Simulation summary

1. hexagonal TaB2(10-12)/stannite Cu2CdGeTe4(001) stack: r²SCAN+rVV10 with HSE06 band edges (remark: this method failed a lab check: a barrier's change between two metals on one substrate) n-SBH 0.42 eV, p-SBH 0.11 eV
2. SrGe on InP(001): r²SCAN with HSE06 band edges (remark: this method failed its lab check) n-SBH 0.03 eV, p-SBH 1.30 eV
3. Ir(001) in contact with YF3(001): r²SCAN+rVV10 with HSE06 band edges n-SBH 4.77 eV
4. Ni2Si on AlN(000-1): r²SCAN with HSE06 band edges (remark: this method failed its lab check) n-SBH 2.65 eV, p-SBH 2.96 eV
5. CuAl/CdSe(10-10): r²SCAN with HSE06 band edges (remark: this method failed its lab check) n-SBH -0.24 eV, p-SBH 1.66 eV
6. fcc Cu(111)/xenotime TbPO4(100) stack: r²SCAN+rVV10 with HSE06 band edges (remark: this method failed a lab check: a barrier's change between two metals on one substrate; 4f levels left out) n-SBH 3.48 eV, p-SBH 4.43 eV
7. Ni(111) on Si2N2O(010) (sinoite structure): r²SCAN+rVV10 with HSE06 band edges n-SBH 4.06 eV
8. C substituting for P at the Au(001)/InP(001) interface, impurity sheet density 1.43×10¹⁴ cm⁻²: DFT-HSE06 (remark: a lone dopant may differ; an idealized interface; the same calculation in r2SCAN failed its lab check on Si and Ge) electron injection barrier at the contact 0.71 eV, φ_B,p 0.64 eV
9. Fd-3m YIr2(111) on P63/mmc InSe(0001): r²SCAN+rVV10 with HSE06 band edges (remark: this method failed a lab check: a barrier's change between two metals on one substrate) n-SBH 0.52 eV, p-SBH 0.60 eV
10. VP/Si(111): r²SCAN with HSE06 band edges (remark: this method failed its lab check) n-SBH 0.66 eV, p-SBH 0.46 eV
11. TiRe/β-Ga2O3(001): r²SCAN with HSE06 band edges (remark: this method failed its lab check) n-SBH -0.01 eV, p-SBH 4.20 eV
12. hexagonal ZrB2(11-20)/orthorhombic LaInO3(110) stack: r²SCAN+rVV10 with HSE06 band edges (remark: this method failed a lab check: a barrier's change between two metals on one substrate) n-SBH 1.01 eV, p-SBH 3.34 eV